{"compound": "a-SiO₂ (4.1 OH/nm²)", "system": "band of the Si-O stretch of OH bonded to Mo and Si (mixed with the Si-O stretch of OH bonded to Si; one mode per cell) at the reacting site before the step O-H* + O-MoOCl3* → (O)2MoOCl2* + HCl (earlier: MoOCl4 binds at O-H and loses Cl as HCl), 1.5 nm² cell", "method": "DFT-PBEsol", "remark": "not checked against measurements; one small patch, and a learned potential made the glass; rough, from few k-points", "infrared intensity (per cell, summed over both in-plane directions) [km/mol]": 590}
{"compound": "4H-SiC(0001), with one OH on each top Si atom", "system": "band of the O-H stretch of hydrogen-bonded OH bonded to Si (the 2nd highest in wavenumber of 3 such; one mode per cell) at the reacting site after the step O-H* + Hf(NMe2)4 → O-Hf(NMe2)3* + HNMe2, 1.0 nm² cell", "method": "rev-vdW-DF2", "remark": "not checked against measurements; an idealized termination; the product may have lower forms", "infrared intensity (per cell, field normal to the surface) [km/mol]": 190}
{"compound": "bare Mo(110)", "system": "band of the skeletal bend at CH bonded to two C and two Mo (mixed with the Mo-C stretch of CH bonded to two C and Mo; the lower in wavenumber of 2 such; 2 modes per cell) at the reacting site after the step aniline → NHPh* + H* (aniline dissociates at a bond to H), 1.1 nm² cell", "method": "DFT-PBEsol", "remark": "not checked against measurements; the product may have lower forms", "infrared intensity (per cell, field normal to the surface) [km/mol]": 0.0}
{"compound": "amorphous InGaZnO4 with 6.9 OH per nm²", "system": "band of the scissor of SiH2 bonded to two O (one mode per cell) at the reacting site after the step O-SiH2(NHtBu)* + H2O → O-SiH2(OH)* + tBuNH2 (earlier: SiH2(NHtBu)2 binds at O-H and loses NHtBu as tBuNH2), 1.2 nm² cell", "method": "DFT-PBEsol", "remark": "not checked against measurements; one small patch, and a learned potential made the glass; the product may have lower forms; rough, from few k-points", "infrared intensity (per cell, summed over both in-plane directions) [km/mol]": 50}
{"compound": "otherwise H-covered Si(001)-2×1, with its top layer of Ge", "system": "band of the antisymmetric Si-H stretch of SiH2 bonded to two Ge (one mode per cell) at the reacting site before the step SiH2* → Si* + H2(g) (bridging the two atoms of one dimer (Ge and Ge)), 2.4 nm² cell", "method": "r2SCAN+rVV10", "remark": "not checked against measurements", "infrared intensity (per cell, field normal to the surface) [km/mol]": 0.0}
{"compound": "β-Si₃N₄(0001) with 6.0 NH₂/nm² and 6.0 NH/nm²", "system": "band of the rock of CH3 bonded to C (mixed with the C-C stretch of CH3 bonded to C; the 3rd highest in wavenumber of 4 such; 4 modes per cell) at the reacting site after the step N-H* + Mo(NtBu)2(NMe2)2 → N-Mo(NtBu)2(NMe2)* + HNMe2, 1.5 nm² cell", "method": "rev-vdW-DF2", "remark": "not checked against measurements; the product may have lower forms", "infrared intensity (per cell, field normal to the surface) [km/mol]": 0.1}
{"compound": "uncovered (0001) face of ruthenium", "system": "band of the rock of CH3 bonded to three Ru (the higher in wavenumber of 2 such; one mode per cell) at the reacting site after the step AlMe2(OiPr) → AlMe(OiPr)* + Me*, 1.0 nm² cell", "method": "r2SCAN+rVV10", "remark": "not checked against measurements; the product may have lower forms", "infrared intensity (per cell, field normal to the surface) [km/mol]": 0.1}